{"formula": "Y2Pd2Cu3(001) slab", "sg": "C2/m", "case": "11.8 Å thick", "xc": "LDA", "electronic DOS in a window of about ±0.2 eV centered on the Fermi energy [states/eV per atom]": 0.653}